A nanosheet of ZrTiSeS5 (Pm, no. 6) (layer count 1) was studied in PBE+D3(BJ), where its mean nearest-neighbour (NN) spacing equals 2.343 Å, its out-of-plane distance between the outermost atoms equals 6.047 Å, its lattice parameter a equals 3.522 Å and its lattice parameter b equals 4.994 Å.

Within PBEsol, a (110) film of Co2GaAl (about 8 Å thick, with Zn for the outermost Al) is found to have a mean nearest-neighbour (NN) spacing of 2.422 Å, an out-of-plane distance between the outermost atoms of 6.432 Å and a dNN between a substituted site and the rest of the film of 2.474 Å.

Within PBE, a (10-11)-oriented surface of Ni2Cu3 (R-3m, no. 166) (4.4 Å slab) is found to have a mean nearest-neighbour (NN) spacing of 2.390 Å, a height difference between the highest and lowest nuclei in the film of 3.354 Å and a smallest interatomic separation of 2.366 Å.

Within PBE, a (110)-oriented surface of CoAl3 (P4/mmm, no. 123) (9.7 Å slab) is found to have a mean nearest-neighbour (NN) spacing of 2.516 Å, a height difference between the highest and lowest nuclei in the film of 8.036 Å and a smallest interatomic separation of 2.389 Å.

Within PBEsol, the (010) surface of TiPdSi2 (P21/m) (5.3 Å film) is found to have a mean nearest-neighbour (NN) spacing of 2.428 Å, a height difference between the highest and lowest nuclei in the film of 4.000 Å and a smallest interatomic separation of 2.372 Å.

A (100)-oriented surface of IrPtGe2 (Pmn21, no. 31) (3.7 Å slab) was studied in LDA, where its mean nearest-neighbour (NN) spacing equals 2.450 Å, its height difference between the highest and lowest nuclei in the film equals 2.639 Å and its smallest interatomic separation equals 2.450 Å.

Within PBEsol, a (100)-oriented surface of PdAg2 (C2/m, no. 12) (9.2 Å slab) is found to have a mean nearest-neighbour (NN) spacing of 2.769 Å, a height difference between the highest and lowest nuclei in the film of 7.008 Å and a smallest interatomic separation of 2.744 Å.

Within PBE, a (10-10)-oriented surface of MgLiP (P-62m, no. 189) (11.3 Å slab) is found to have a mean nearest-neighbour (NN) spacing of 2.530 Å, a height difference between the highest and lowest nuclei in the film of 9.743 Å and a smallest interatomic separation of 2.428 Å.

Within PBE, a (111)-oriented slab of gold (Au) (approximately 12 Å thick, with Cu on the outermost Au sites) is found to have a mean nearest-neighbour (NN) spacing of 2.708 Å, an out-of-plane distance between the outermost atoms of 8.842 Å and a dNN between a substituted site and the rest of the film of 2.651 Å.

Within r²SCAN, the (11-20) surface of Lu (P63/mmc) (10.4 Å film) is found to have a mean nearest-neighbour (NN) spacing of 3.334 Å, a height difference between the highest and lowest nuclei in the film of 8.645 Å and a smallest interatomic separation of 3.328 Å.

A (11-20)-oriented surface of AlVC2 (R3m, no. 160) (4.9 Å slab) was studied in PBEsol, where its mean nearest-neighbour (NN) spacing equals 1.859 Å, its height difference between the highest and lowest nuclei in the film equals 3.285 Å and its smallest interatomic separation equals 1.775 Å.

Within LDA, a (001)-oriented surface of iron (Fe) (Im-3m, no. 229) (13.8 Å slab) is found to have a mean nearest-neighbour (NN) spacing of 2.357 Å, a height difference between the highest and lowest nuclei in the film of 12.23 Å and a smallest interatomic separation of 2.340 Å.

Within PBE, a (010)-oriented surface of gallium tantalate (GaTaO4) (Pmc21, no. 26) (5.0 Å slab) is found to have a mean nearest-neighbour (NN) spacing of 1.960 Å, a height difference between the highest and lowest nuclei in the film of 5.284 Å and a smallest interatomic separation of 1.930 Å.

Within PBE, the (11-20) surface of HgSnCO (R3m) (3.6 Å film) is found to have a mean nearest-neighbour (NN) spacing of 2.095 Å, a height difference between the highest and lowest nuclei in the film of 2.558 Å and a smallest interatomic separation of 2.070 Å.

A (11-20)-oriented surface of ordered PbS0.75Se0.25 (R-3m, no. 166) (8.4 Å slab) was studied in PBEsol, where its mean nearest-neighbour (NN) spacing equals 2.740 Å, its height difference between the highest and lowest nuclei in the film equals 6.322 Å and its smallest interatomic separation equals 2.717 Å.

Within PBEsol, a (110)-oriented slab of ScVSi4 (thickness: approx. 8 Å, indexing: ordered cell, substitution: Y for outermost Sc) (remark: doubtful: the cells may differ in a second way, such as a distortion that only some of them made, so their differences needn't come from the stated change) is found to have a mean nearest-neighbour (NN) spacing of 2.441 Å, an out-of-plane distance between the outermost atoms of 7.436 Å and a dNN between a substituted site and the rest of the film of 2.785 Å.